Computed values

rhombohedral AlGa2ScO6 (space group R3) was studied in DFT-PBEsol, where its crystallographic density D_x equals 5.149 g/cm³, its mean nearest-neighbour (NN) spacing equals 1.926 angstrom, its unit-cell edge length a equals 5.025 angstrom, its c lattice constant equals 13.60 angstrom and its ⟨d⟩ from the Sc site to its 6 NNs equals 2.105 angstrom.

Within DFT-PBE, rhombohedral GaBi3O6 (space group R3) is found to have a crystallographic density D_x of 8.647 g/cm³, a mean nearest-neighbour (NN) spacing of 2.135 angstrom, a unit-cell edge length a of 5.907 angstrom, a c lattice constant of 15.11 angstrom and a ⟨d⟩ from the Bi site to its 6 NNs of 2.420 angstrom.

Within DFT-PBE, orthorhombic SnZrPb2O6 (space group Amm2) is found to have a crystallographic density D_x of 8.146 g/cm³, a mean nearest-neighbour (NN) spacing of 2.123 angstrom, a unit-cell edge length a of 8.271 angstrom, a cell parameter along the b axis of 5.909 angstrom, a c lattice constant of 6.009 angstrom and a ⟨d⟩ from the Sn site to its 5 NNs of 2.081 angstrom.

Within DFT-r2SCAN, NaLiY2S4 (space group P1) (P1 order) is found to have a crystallographic density D_x of 3.269 g/cm³, a mean nearest-neighbour (NN) spacing of 2.680 angstrom, a unit-cell edge length a of 6.753 angstrom, a cell parameter along the b axis of 7.825 angstrom and a c lattice constant of 7.849 angstrom.

HfVN2 (space group P-6m2) was studied in DFT-PBEsol (remark: doubtful), where its crystallographic density D_x equals 10.83 g/cm³.

orthorhombic AsNbSe4 (space group Cmmm) was studied in DFT-PBE, where its crystallographic density D_x equals 5.322 g/cm³, its mean nearest-neighbour (NN) spacing equals 2.593 angstrom, its unit-cell edge length a equals 8.920 angstrom, its cell parameter along the b axis equals 9.110 angstrom, its c lattice constant equals 3.714 angstrom and its ⟨d⟩ from the As site to its 6 NNs equals 2.678 angstrom.

Within DFT-PBE, Co3Ag3Sn2 (space group R3m) (spins alternating (10-10) planes) is found to have a crystallographic density D_x of 9.397 g/cm³ and a mean nearest-neighbour (NN) spacing of 2.620 angstrom.

Within rev-vdW-DF2, 1T-TiTe2 (space group P-3m1) is found to have a crystallographic density D_x of 6.333 g/cm³, a mean nearest-neighbour (NN) spacing of 2.767 angstrom, a unit-cell edge length a of 3.751 angstrom, a c lattice constant of 6.523 angstrom and a ⟨d⟩ from the Ti site to its 6 NNs of 2.767 angstrom. When it is measured, the density is 6.26 g/cm³ (CdI2 type, X-ray diffraction) and a = 3.77, c = 6.51 Å (CdI2 type (C6)).

Within DFT-PBEsol, tetragonal FeTiBa2O6 (space group P4/mmm) is found to have a crystallographic density D_x of 6.504 g/cm³, a mean nearest-neighbour (NN) spacing of 2.102 angstrom, a unit-cell edge length a of 3.949 angstrom, a c lattice constant of 7.768 angstrom and a ⟨d⟩ from the Ba site to its 12 NNs of 2.777 angstrom.

orthorhombic ordered NbW0.5Mo0.5Si4 (space group Cmm2) was studied in DFT-r2SCAN, where its crystallographic density D_x equals 6.824 g/cm³, its mean nearest-neighbour (NN) spacing equals 2.633 angstrom, its unit-cell edge length a equals 4.592 angstrom, its cell parameter along the b axis equals 7.984 angstrom, its c lattice constant equals 9.163 angstrom and its ⟨d⟩ from the Nb site to its 10 NNs equals 2.659 angstrom.

orthorhombic Nb2Se5 (space group Pbam) was studied in DFT-r2SCAN, where its crystallographic density D_x equals 4.550 g/cm³, its mean nearest-neighbour (NN) spacing equals 2.423 angstrom, its unit-cell edge length a equals 6.327 angstrom, its cell parameter along the b axis equals 16.30 angstrom, its c lattice constant equals 4.110 angstrom and its average distance from the Se site to its first coordination shell equals 2.453 angstrom.

MnCo3Pt2Pd2 (space group Pmmm) was studied in DFT-PBEsol, where its crystallographic density D_x equals 13.39 g/cm³, its mean nearest-neighbour (NN) spacing equals 2.562 angstrom, its unit-cell edge length a equals 3.698 angstrom, its cell parameter along the b axis equals 3.760 angstrom, its c lattice constant equals 7.445 angstrom and its ⟨d⟩ from the Co site to its 12 NNs equals 2.617 angstrom.